Calculated properties

crystal  symmetry  theory  bulk resistivity times mean free path along the axis where the product is largest [×10⁻¹⁶ Ω m²]
SrMg2In6  Immm, no. 71  r2SCAN  36.6
LaZrCo  P4/nmm  r2SCAN  12.3
Sr3Zn4  Immm, no. 71  r2SCAN  20.5
Ba2AgGaN  P21/m, no. 11  r²SCAN+rVV10  75.9
Mg6ZnIn3  P21/m, no. 11  r2SCAN  14.2
Cu2MgAsSe4  I-42m, no. 121  r2SCAN  61.4
NbPd2Se3  P21/m  r²SCAN+rVV10  89.3
HfTiAsP  P-3m1, no. 164  r2SCAN  45.3